DFT results

Task: estimate the PBE+D3(BJ) result for a two-dimensional crystal of Janus SSeSn in P3m1, No. 156 (4 layers) (remark: doubtful).
Answer: electron affinity χ 5.0 eV

In experiments on Si3N4 (amorphous), the electron affinity is 2.1 eV.
Q: What does PBE0@PBE give for the beta-silicon nitride(0001) surface (7.3 Å film)?
A: The electron affinity χ is 3.0 eV.

Q: What does LDA give for the (11-20) surface of InAl2NP2 in P3m1 (3.7 Å film)?
A: The electron affinity χ is 3.8 eV.

Task: estimate the HSE06 result for a (010) film of YScInN3 (about 7 Å thick (on the ordered crystal's own axes), with Ga for the outermost Y).
Answer: electron affinity χ 3.9 eV

Q: What does PBEsol give for a slab cut parallel to the (001) plane of NaAsF6 (sodium hexafluoroarsenate) (about 8 Å thick (on the ordered crystal's own axes), with Br for the outermost F)?
A: The electron affinity χ is 4.5 eV.

Task: estimate the PBE result for the InN6Sc5(100) surface in C2/m, No. 12 (9.5 Å film).
Answer: electron affinity χ 2.6 eV

Task: estimate the HSE06 result for the (100) face of MgGeO3 (magnesium metagermanate) in C2/m, No. 12 (12.4 Å film).
Answer: electron affinity χ 4.5 eV

Task: estimate the r2SCAN result for the CaSb2Zn2(10-11) surface in P-3m1, No. 164 (13.8 Å film).
Answer: electron affinity χ 3.5 eV

Task: estimate the SCAN result for the ordered Ag2Se0.5Te0.5(010) surface in Pc, No. 7 (4.3 Å film).
Answer: electron affinity χ 3.7 eV

Q: What does PBE give for the HfSiTe4(110) surface in Cmc2_1, No. 36 (3.8 Å film)?
A: The electron affinity χ is 3.7 eV.

Task: estimate the PBEsol result for the (010) surface of brannerite-type CdV2O6 in C2/m (3.5 Å film).
Answer: electron affinity χ 5.2 eV

Task: estimate the HSE06 result for a two-dimensional crystal of GeSb2Te4 (GST124).
Answer: electron affinity χ 4.0 eV